Within r²SCAN+U, Mg<sub>3</sub>W<sub>2</sub>O<sub>10</sub> in Pbcn (element: O) is found to have an energy of a vacancy of O in a face of -0.61 eV.